Simulation summary

When CaAu<sub>4</sub>Zn<sub>2</sub>Al [R-3m] is calculated with r2SCAN, the ε<sub>2</sub>^inter(0.5 eV) is 56, the ε<sub>2</sub>^inter(0.75 eV) is 54, the ε<sub>2</sub>^inter(1 eV) is 42, the ε<sub>2</sub>^inter(1.25 eV) is 31, the ε<sub>2</sub>^inter(1.5 eV) is 21 and the ε<sub>2</sub>^inter(2 eV) is 15.

We ran r2SCAN on BaLaIrO6 [P312] and found that its mean atomic volume is 17.4 Å^3/atom.

When Sc<sub>2</sub>MgGeC [P4/mmm] is calculated with r2SCAN, the 400–700 nm absorption cross section per volume of a sphere in water in the small-particle limit is 11 μm²/μm³ and the 700–1350 nm absorption cross section per volume of a sphere in water in the small-particle limit is 4.1 μm²/μm³.

We ran r2SCAN on MgNi<sub>4</sub>Ga<sub>3</sub> [R-3m] and found that its mean atomic volume is 12.3 Å^3/atom.